Q: What does transition-state theory on HSE06-D3(BJ)//r2SCAN+rVV10 give for the reaction [C5H7O2]* + Hf(NEtMe)4 → NEtMe* + [C5H7O2]Hf(NEtMe)3 (Hf(NEtMe)4 = tetrakis(ethylmethylamido)hafnium) at a full inhibitor layer of acetylacetone (enol) (bound by Hacac + NH2* → C5H7O2* + NH3; 3.4 per nm²), less one molecule per cell, on a-Si3N4 slab terminated by NH2 (4.3 nm⁻²) and NH (4.3 nm⁻²) (cell footprint 1.16 nm², gas pressure set to 10 Pa) (remark: not checked against measurements; crowded by its periodic images; from a constrained structure, not a true saddle; its edge-sharing tetrahedra may be unusually reactive; one patch of a glass that a learned potential made; the final products' energy is unknown; the slab has a lower form; with estimated vibrations)?
A: The base-10 logarithm of the per-site net rate in s⁻¹ at 150 °C, assuming no competing reactions is -43.6, the base-10 logarithm of the per-site net rate in s⁻¹ at 250 °C, assuming no competing reactions is -36.2 and the base-10 logarithm of the per-site net rate in s⁻¹ at 350 °C, assuming no competing reactions is -31.2.

Q: What does transition-state theory on r2SCAN+rVV10 give for the reaction [C5H7O2]* + Mo(cht)(CO)3 → [C5H7O2]Mo(cht)(CO)2* + CO (Mo(cht)(CO)3 = tricarbonyl(cycloheptatriene)molybdenum) at a full inhibitor layer of acetylacetone (enol) (bound by Hacac → C5H7O2* + ½ H2; 2.7 per nm²) on bare W(110) (1.48 nm² cell, gas at 10 Pa) (remark: not checked against measurements; a spectator ligand has slipped on or left its metal; from a constrained structure, not a true saddle; the product can fall back, so it assumes a further step that takes 1 s; with estimated vibrations)?
A: The base-10 logarithm of the per-site net rate in s⁻¹ at 150 °C, assuming no competing reactions is -24.8, the base-10 logarithm of the per-site net rate in s⁻¹ at 250 °C, assuming no competing reactions is -20.7 and the base-10 logarithm of the per-site net rate in s⁻¹ at 350 °C, assuming no competing reactions is -17.8.

Q: What does transition-state theory on rev-vdW-DF2//r2SCAN+rVV10 give for the reaction O-[C4H12NSi]* + MoCp2H2 → O-MoH(C5H5)2* + [C4H12NSi]H (MoCp2H2 = bis(cyclopentadienyl)dihydridomolybdenum) at a full inhibitor layer of bis(dimethylamino)dimethylsilane (bound by SiMe2(NMe2)2 + H* → SiC4H12N* + C2H7N; 2.1 per nm²), less one molecule per cell, on OH-terminated amorphous SiO2 (4.1 OH nm⁻²) (cell footprint 1.45 nm², gas pressure set to 10 Pa) (remark: not checked against measurements; an unconfirmed saddle; one patch of a glass that a learned potential made; the reference layer relaxed to a lower form; the slab has a lower form; with estimated vibrations)?
A: The base-10 logarithm of the per-site net rate in s⁻¹ at 150 °C, assuming no competing reactions is -26.7, the base-10 logarithm of the per-site net rate in s⁻¹ at 250 °C, assuming no competing reactions is -21.6 and the base-10 logarithm of the per-site net rate in s⁻¹ at 350 °C, assuming no competing reactions is -18.2.

Task: estimate the transition-state theory on optB88-vdW//r2SCAN+rVV10 result for the reaction PhPO3H2 → C6H6O3P* + H* (by C-H scission; PhPO3H2 = phenylphosphonic acid) on bare Ru(0001) surface (cell footprint 1.01 nm², gas pressure set to 10 Pa) (remark: r2SCAN+rVV10 missed its lab check on sticking probabilities; assumes that the H is carried off; with estimated vibrations).
Answer: base-10 logarithm of the per-site net rate in s⁻¹ at 150 °C, assuming no competing reactions 3.8, base-10 logarithm of the per-site net rate in s⁻¹ at 250 °C, assuming no competing reactions 4.2, base-10 logarithm of the per-site net rate in s⁻¹ at 350 °C, assuming no competing reactions 4.2 and base-10 logarithm of the per-site net rate in s⁻¹ at 450 °C, assuming no competing reactions 4.2

Task: estimate the transition-state theory on ωB97M-V//r2SCAN+rVV10 result for the reaction [C6H5N]H* + AlMe3 → [C6H5N]AlMe2* + CH4 (AlMe3 = trimethylaluminium) at a full inhibitor layer of aniline (bound by aniline + OH* → C6H6N* + H2O; 4.5 per nm²) on OH-terminated amorphous Al2O3 (7.2 OH nm⁻²) (cell footprint 1.11 nm², gas pressure set to 10 Pa) (remark: not checked against measurements; one patch of a glass that a learned potential made; the slab has a lower form; with estimated vibrations).
Answer: base-10 logarithm of the per-site net rate in s⁻¹ at 150 °C, assuming no competing reactions -21.4, base-10 logarithm of the per-site net rate in s⁻¹ at 250 °C, assuming no competing reactions -18.0 and base-10 logarithm of the per-site net rate in s⁻¹ at 350 °C, assuming no competing reactions -15.6